Calculated properties

* tetragonal K$_{2}$CaCl$_{4}$ (space group I4/mmm, no. 139): MS-B86bl mean electron effective mass 0.50 electron masses